Computed values

| compound | system | method | ⟨d(C–B)⟩ (defect C, 4 neighbors, 64-site cell, 1 k-point) [Å] |
|---|---|---|---|
| zinc-blende BAs | C replacing As (C_As), charge -1, Td symmetry | RPBE at r2SCAN's lattice | 1.723 |